| Compound | Space group | Case | Method | Remark | Result |
|---|---|---|---|---|---|
| IrBiTe | P213 | (001) surface, 13.0 Å film | r²SCAN+SOC | - | ionization energy 4.58 eV |
| orthorhombic InAl<sub>2</sub>P<sub>2</sub>Sb | Imm2 | - | PET-OMat-S (machine-learned potential) | - | elastic Debye temperature 311.7 K |
| In2Te3 | R-3c | - | BLYP | doubtful | density of states within about 0.4 eV of the Fermi level 0.339 states/eV per atom |
| monoclinic Ba<sub>2</sub>SrMg<sub>3</sub>O<sub>6</sub> | C2 | - | SevenNet-0 (machine-learned potential) | - | volume 17.0 Å³ per atom |
| triclinic Ba<sub>2</sub>CaB<sub>2</sub>Se<sub>5</sub>S | P1 | - | DFT-HSE06 | - | density 4.242 g/cm³; mean distance to the nearest neighbour 2.252 Å; lattice constant a 6.816 Å; lattice constant b 6.867 Å; lattice constant c 8.290 Å; mean distance from S to its nearest neighbour 1.801 Å |
| hexagonal Co<sub>3</sub>Zn | P-6m2 | (11-20) facet, t<sub>film</sub> = 5.0 Å | DFT-r2SCAN | - | mean distance to the nearest neighbour 2.396 Å; distance between the film's outermost nuclei 4.011 Å; shortest distance between two atoms 2.364 Å |
| orthorhombic YIrSi | Pnma | (010) facet, t<sub>film</sub> = 8.4 Å | DFT-PBEsol | - | work function 3.80 eV |
| rhombohedral Ga<sub>2</sub>CrAlO<sub>6</sub> | R3 | - | DFT (LDA) | - | magnetic moment 0.30 μB per atom |
| perovskite InCrO<sub>3</sub> | - | (100) facet, t<sub>film</sub> = 10.7 Å | vdW-DF2 | not the ground state | ionization energy 5.22 eV |
| Pb4CdS5 | I4 | (110) surface, 6.5 Å film | TM | - | electron affinity 2.77 eV |
| tetragonal KNa<sub>2</sub>VO<sub>4</sub> | I-42m | (100) facet, t<sub>film</sub> = 8.6 Å | HSE03 | - | electron affinity 2.38 eV |
| orthorhombic ordered CdS<sub>0.5</sub>Te<sub>0.5</sub> | Pmn2<sub>1</sub> | neutral interstitial copper atom (Cu<sub>i</sub>), 32-site supercell, all Δμ = 0 relative to the elemental phases | r²SCAN+rVV10 | - | formation energy 2.03 eV |
| trigonal Ti<sub>3</sub>Ta<sub>3</sub>C<sub>4</sub>Si<sub>2</sub> | P-3m1 | - | DFT-r2SCAN | - | density of states within about 0.4 eV of the Fermi level 0.329 states/eV per atom |
| L12 CrPd3 | Pm-3m | neutral Cr-on-Pd antisite, 32-atom cell | DFT-r2SCAN | - | density of states within about 0.4 eV of the Fermi level 1.010 states/eV per atom; spin polarisation near the Fermi level 8.17 %; net spin moment of the cell 3.609 μB; largest spin moment on one atom 3.619 μB |
| monoclinic Zn<sub>2</sub>Si<sub>2</sub>As<sub>3</sub>Sb | C2 | selenium substitutional on antimony (SeSb), 1-in-4 replacement | DFT-r2SCAN | - | lattice constant a 12.43 Å; lattice constant b 5.659 Å; lattice constant c 5.747 Å; mean distance from the doped site to its 4 nearest neighbours 2.536 Å; change in volume per atom -0.751 % |
| orthorhombic Ti<sub>2</sub>TaGe<sub>6</sub> | C222 | - | WC | - | calculated band gap 0.00 eV |